Calculated properties

## amorphous SiO2 with 4.1×10¹⁴ OH/cm², reaction O-SiH2I* + H2O → O-SiH2(OH)* + HI (co-reactant's ligand exchange; following O-H* + SiH2I2 → O-SiH2I* + HI; the grafted Si is bonded to one O of the surface), lateral cell area of 1.45 nm²
transition-state theory on RPBE//r2SCAN+rVV10 results
remark: r2SCAN+rVV10 missed its lab check on barriers; one patch of a glass that a learned potential made
log10 of the rate of crossing the barrier in s⁻¹ (from the gas at 1 Torr, per free site, 100 °C): -6.4
log10 of the rate of crossing the barrier in s⁻¹ (from the gas at 1 Torr, per free site, 200 °C): -4.9
log10 of the rate of crossing the barrier in s⁻¹ (from the gas at 1 Torr, per free site, 300 °C): -3.9
log10 of the rate of crossing the barrier in s⁻¹ (from the gas at 1 Torr, per free site, 400 °C): -3.2
log10 of the rate constant of crossing the barrier in s⁻¹ (from the adsorbed state, 100 °C): 1.9
log10 of the rate constant of crossing the barrier in s⁻¹ (from the adsorbed state, 200 °C): 3.8

## 2×1-reconstructed clean Si(001), reaction SiH2Br2(g) → SiH2Br* + Br* (dissociative adsorption; the two halves go to the two atoms of one dimer) at whichever two nearby dimer atoms give the lowest path (bare Si and bare Si), lateral cell area of 2.36 nm²
transition-state theory on r2SCAN+rVV10 results
remark: this method missed its lab check on barriers
log10 of the rate of crossing the barrier in s⁻¹ (from the gas at 1 Torr, per free site, 400 °C): 4.0
log10 of the rate of crossing the barrier in s⁻¹ (from the gas at 1 Torr, per free site, 600 °C): 3.3
log10 of the rate of crossing the barrier in s⁻¹ (from the gas at 1 Torr, per free site, 800 °C): 2.9
log10 of the rate of crossing the barrier in s⁻¹ (from the gas at 1 Torr, per free site, 1000 °C): 2.6
log10 of the rate constant of crossing the barrier in s⁻¹ (from the adsorbed state, 400 °C): 11.8
log10 of the rate constant of crossing the barrier in s⁻¹ (from the adsorbed state, 600 °C): 11.9